First-principles data

Formula  Case  Theory  ²⁷Al quadrupolar coupling constant [MHz]  η_EFG  Voronoi spin population of the atom [electrons]  Site-projected net spin of s character (PAW sphere) [electrons]  Integrated p spin density inside the atomic PAW sphere [electrons]  d-orbital spin population in the atom's PAW sphere [electrons]
2H-AlN  hafnium–hafnium complex (Hf_{Al}–Hf_{Al}), charge -1, spin 1/2, about Cs symmetry, nucleus: Al with 4 N at 1.83 to 1.91 Å, 3.01 Å from the atom with the most spin  HSE06  -2.76  0.16  0.044  0.001  0.003  0.007